Calculated properties

| crystal | space group | case | method | remark | result | experimental value |
|---|---|---|---|---|---|---|
| alpha-GeTe | R3m | (11-20) surface, 4.2 Å film | RPBE | - | electron affinity (EA) 3.9 eV | GeTe (R3m): electron affinity = 4.2 eV (2e+20 carriers per cm³, from Al-Al2O3-GeTe junction, tunnelling) |
| NaLaAg2Zn2 | Cm | (010) surface, 7.0 Å film | PBE | - | work function 2.9 eV | - |
| TaNbN | P3m1, trigonal | - | PBEsol | - | C13 201.5 GPa; C33 447.5 GPa; C44 121.1 GPa; isotropic Poisson ratio (VRH) 0.290; longitudinal wave speed cL in a polycrystal 6.099 km/s; shear sound speed (polycrystalline) 3.314 km/s | - |
| NiAs-type CrSb | P63/mmc | (10-10) surface, 13.7 Å film | PBE | - | work function 4.8 eV | - |
| LiGaTe2 | P-4m2 | neutral Ga vacancy, 32-atom cell, from the pure elements | MACE-MPA-0 (machine-learned potential) | - | E_f 2.8 eV | - |
| scheelite-type zirconium germanate(001) surface | - | thickness t = 7.9 Å | PBEsol | - | electron affinity (EA) 3.7 eV | - |
| MnBi2Te4 | R-3m | sheet, 2 layers | HSE06 | - | ionization potential 5.1 eV | - |
| tellurium | P3₁21, trigonal | Sb_{Te}, substituted fraction x = 1/27 | PBE | doubtful: the k-mesh, or the interpolation on it, may be too coarse | lattice parameter along the a axis 4.568 Å; c-axis lattice parameter 5.852 Å; mean dopant-site bond length (CN = 2) 2.905 Å; ΔV_atom/V_atom -1.900 % | - |
| Ga₄AlSb₅(112̄0) surface | R3m, rhombohedral | thickness t = 8.8 Å | PBE | - | calculated lowest direct bandgap 0.906 eV | Al0.2Ga0.8Sb (alloy, F-43m): band gap = 0.94 eV (300 K, cast ingot, p-type 8.6e17 to 2.8e18 cm-3, optical) |
| Ba2ZrTiO6 | Fm-3m | - | PBEsol | doubtful: it includes the strain energy of another functional's geometry | ΔE_mix vs. Pm3̄m BaZrO₃ and Pm3̄m BaTiO₃ -3.441 meV atom⁻¹ | - |
| LiSc₂Pt(110) surface | Fm3̄m, cubic | thickness t = 9.2 Å | r²SCAN | - | work function 3.8 eV | - |
| L10 PtZn | P4/mmm | (110) surface, 10.2 Å film | PBE | - | average nearest-neighbour interatomic distance 2.665 Å; distance between the top and bottom atomic planes of the slab 8.319 Å; shortest nearest-neighbor distance 2.622 Å | - |
| sodium hydride | I4/mmm, tetragonal | v_{Na}×, (001)-oriented, in-plane biaxial strain of +1%, supercell size 32 atoms | LDA | doubtful | total spin magnetic moment of the cell 0.202 Bohr magnetons; largest atomic spin magnetic moment 0.016 Bohr magnetons | - |
| SnPtSe₄(110) surface | Imma, orthorhombic | thickness t = 10.9 Å | r²SCAN | - | electron affinity (EA) 5.3 eV | - |
| PdNiSi2 | P21/m | Ga substituting for Si (8-fold site), 25% Ga | PBE | - | mean density of states in a window of roughly ±0.4 eV centred on EF 0.267 states/eV per atom | - |
| In₂AlSb₃ | P3m1, trigonal | Pb_{Al}, substituted fraction x = 1/4 | PET-OMat-S (machine-learned potential) | - | substitution energy E_sub 0.6 eV | - |